First-principles data

Calculations on Th9CN2 (I4/mmm) with GGA-PBE yield a total magnetic moment per atom of 0.00 μB per atom.